{"formula": "Na6SnWO8", "sg": "No. 3", "case": "Vac_O× defect (site 4 of 4), 32-site supercell", "xc": "DFT (PBEsol)", "mean outward shift of the defect site's first shell of neighbours [Å]": 0.085, "largest shift of a host atom [Å]": 0.390}
{"formula": "ordered PbS0.5Se0.25Te0.25", "sg": "No. 10", "case": "Vac_S× defect (site 2 of 2), 32-site supercell", "xc": "DFT (PBE)", "mean outward shift of the defect site's first shell of neighbours [Å]": -0.011, "largest shift of a host atom [Å]": 0.043}
{"formula": "AuCuAl4", "sg": "No. 97", "case": "Cu_Au× defect, 24-site supercell", "xc": "DFT (PBEsol)", "mean outward shift of the defect site's first shell of neighbours [Å]": -0.075, "largest shift of a host atom [Å]": 0.079}
{"formula": "C15 LaRu2", "case": "Vac_Ru× defect, 24-site supercell", "xc": "DFT-LDA", "mean outward shift of the defect site's first shell of neighbours [Å]": 0.060, "largest shift of a host atom [Å]": 0.107}
{"formula": "Hf2ZrNbN4", "sg": "No. 65", "case": "Vac_N× defect (next to 4 Hf, 1 Nb and 1 Zr), 32-site supercell", "xc": "r2SCAN meta-GGA", "mean outward shift of the defect site's first shell of neighbours [Å]": -0.019, "largest shift of a host atom [Å]": 0.145}
{"formula": "InGa2Al3N6", "sg": "Pm", "case": "neutral N-on-Al antisite (site 3 of 3), 24-atom cell", "xc": "r2SCAN meta-GGA", "mean outward shift of the defect site's first shell of neighbours [Å]": 0.121, "largest shift of a host atom [Å]": 0.256}
{"formula": "galena (lead sulphide)", "case": "S_Pb× defect, 32-site supercell", "xc": "DFT (PBEsol)", "mean outward shift of the defect site's first shell of neighbours [Å]": 0.022, "largest shift of a host atom [Å]": 0.298}
{"formula": "ordered Mg2Zr0.5Ti0.5O4", "sg": "No. 12", "case": "Vac_O× defect (next to 3 Mg and 1 Ti), 28-site supercell", "xc": "DFT (PBEsol)", "mean outward shift of the defect site's first shell of neighbours [Å]": 0.007, "largest shift of a host atom [Å]": 0.145}
{"formula": "ordered SnSSe0.75Te0.25", "sg": "No. 156", "case": "Vac_Se× defect (site 2 of 3), 36-site supercell", "xc": "PBE+D3(BJ)", "mean outward shift of the defect site's first shell of neighbours [Å]": 0.041, "largest shift of a host atom [Å]": 0.576}
{"formula": "ordered Na0.5Li0.5AuGe", "sg": "No. 44", "case": "Li_Na× defect, 24-site supercell", "xc": "DFT (PBEsol)", "mean outward shift of the defect site's first shell of neighbours [Å]": -0.027, "largest shift of a host atom [Å]": 0.127}
{"formula": "Si2CGe", "sg": "No. 156", "case": "Vac_C× defect (site 1 of 3), 36-site supercell", "xc": "DFT (PBEsol)", "mean outward shift of the defect site's first shell of neighbours [Å]": -0.225, "largest shift of a host atom [Å]": 1.369}
{"formula": "AsSbSe3", "sg": "No. 62", "case": "Vac_As× defect, 40-site supercell", "xc": "rVV10", "mean outward shift of the defect site's first shell of neighbours [Å]": -0.153, "largest shift of a host atom [Å]": 0.552}
{"formula": "SnPbSi10Ge12", "sg": "No. 1", "case": "Vac_Si× defect (site 5 of 10), 24-site supercell", "xc": "r2SCAN meta-GGA", "mean outward shift of the defect site's first shell of neighbours [Å]": -0.281, "largest shift of a host atom [Å]": 0.449}
{"formula": "Ga4TeSe3", "sg": "P3m1", "case": "neutral Te vacancy, 32-atom cell", "xc": "PBE+D3(BJ)", "mean outward shift of the defect site's first shell of neighbours [Å]": -0.314, "largest shift of a host atom [Å]": 0.335}
{"formula": "ordered Mg0.5Zn0.5O", "sg": "No. 65", "case": "Vac_Mg× defect, 32-site supercell", "xc": "DFT (PBE)", "mean outward shift of the defect site's first shell of neighbours [Å]": 0.234, "largest shift of a host atom [Å]": 0.301}
{"formula": "ordered W0.5Mo0.5SeTe", "sg": "No. 187", "case": "Se_W× defect, 24-site supercell", "xc": "rVV10", "mean outward shift of the defect site's first shell of neighbours [Å]": 0.123, "largest shift of a host atom [Å]": 0.187}
{"formula": "anatase hafnium dioxide", "case": "Vac_Hf× defect, 30-site supercell", "xc": "DFT (PBEsol)", "mean outward shift of the defect site's first shell of neighbours [Å]": 0.193, "largest shift of a host atom [Å]": 0.250}
{"formula": "Mg14ZnAl", "sg": "No. 38", "case": "Vac_Mg× defect (site 3 of 7), 32-site supercell", "xc": "DFT (PBE)", "mean outward shift of the defect site's first shell of neighbours [Å]": -0.037, "largest shift of a host atom [Å]": 0.335}
{"formula": "K3NbO8", "sg": "No. 121", "case": "Vac_K× defect (8-fold site), 24-site supercell", "xc": "r2SCAN meta-GGA", "mean outward shift of the defect site's first shell of neighbours [Å]": 0.050, "largest shift of a host atom [Å]": 0.210}
{"formula": "BeZnSe2", "sg": "No. 156", "case": "Vac_Be× defect, 36-site supercell", "xc": "DFT (PBE)", "mean outward shift of the defect site's first shell of neighbours [Å]": 0.055, "largest shift of a host atom [Å]": 0.241}
{"formula": "titanium monosilicide", "sg": "No. 65", "case": "Vac_Ti× defect, 32-site supercell", "xc": "r2SCAN meta-GGA", "mean outward shift of the defect site's first shell of neighbours [Å]": -0.058, "largest shift of a host atom [Å]": 0.133}
{"formula": "ZrMoS4", "sg": "No. 187", "case": "Vac_S× defect (next to 3 Mo), 54-site supercell", "xc": "r2SCAN+D3(BJ)", "mean outward shift of the defect site's first shell of neighbours [Å]": 0.025, "largest shift of a host atom [Å]": 0.229}
{"formula": "montroydite (mercury oxide)", "sg": "No. 62", "case": "Vac_Hg× defect, 32-site supercell", "xc": "PBE+D3(BJ)", "mean outward shift of the defect site's first shell of neighbours [Å]": 0.887, "largest shift of a host atom [Å]": 1.008}
{"formula": "HfIr3", "sg": "No. 221", "case": "Ir_Hf× defect, 32-site supercell", "xc": "DFT (PBE)", "mean outward shift of the defect site's first shell of neighbours [Å]": -0.063, "largest shift of a host atom [Å]": 0.063}